r2SCAN+rVV10 predicts that In6SnBi2 [Amm2, #38] has a DOS at the Fermi level of 0.41 per eV per atom.

r2SCAN+rVV10 predicts that C22H16Cl2N6O4 [P-1, #2] has a carbon 2p occupation number per atom of 2.5, an occupied C 2p band center relative to the valence band maximum of -5.29 eV, a hydrogen 1s occupation number per atom of 0.6, an occupied H 1s band center relative to the valence band maximum of -5.96 eV, an oxygen 2p occupation number per atom of 4.6 and an occupied O 2p band center relative to the valence band maximum of -4.30 eV.

r²SCAN predicts that AgBiZnF6 [P-31c, #163] has a compression modulus of 47 GPa.

r²SCAN gives Sc2RuPt [P4/mmm] a ρλ along the worst axis of 23.1 ×10⁻¹⁶ Ω m².

r²SCAN gives CaInF5 [Immm] a compression modulus of 74 GPa.

r²SCAN gives SrUO2(SeO3)2 [P-1] an oxygen 2p occupation number per atom of 4.7 and an occupied O 2p band center relative to the valence band maximum of -2.41 eV.

HSE06 gives Fr2LuAgBr6 [Fm-3m, #225] a calculated direct gap E_g^dir of 4.77 eV, a bandgap calculated with spin–orbit coupling (SOC) of 4.19 eV and a calculated E_g^dir (with SOC) of 4.64 eV.

r²SCAN gives Rh3Cu [C2/m, #12] a small-sphere absorption in water over the 400–700 nm range of 8.3 μm²/μm³ and a small-sphere absorption in water over the 700–1350 nm range of 1.6 μm²/μm³.

r²SCAN gives CoRuAs4 [P2/m, #10] a principal EFG component V_zz at the Co site of -1.01 ×10²¹ V/m², an asymmetry parameter η of the Co EFG tensor of 0.61, a Co quadrupolar coupling constant C_Q (absolute value) of 10.2 MHz, a highest nuclear quadrupole resonance frequency of cobalt of 2.10 MHz, a principal EFG component V_zz at the Ru site of 15.8 ×10²¹ V/m² and an asymmetry parameter η of the Ru EFG tensor of 0.82.

r²SCAN gives MnCoB2 [Amm2, #38] a single-crystal elastic constant C11 of 468 GPa, a single-crystal elastic constant C12 of 147 GPa, a single-crystal elastic constant C13 of 126 GPa, a single-crystal elastic constant C22 of 380 GPa, a single-crystal elastic constant C23 of 125 GPa and a single-crystal elastic constant C33 of 468 GPa.

r2SCAN+U gives Cu2NiF6 [C2/m, #12] a net magnetization of 0.0 μB per atom.

r²SCAN gives Sc3Ag2Zn4 [C2/m, #12] a reflectivity (450 nm) of 48 %, a reflectivity (550 nm) of 49 %, a reflectivity (633 nm) of 58 % and a reflectivity (650 nm) of 60 %.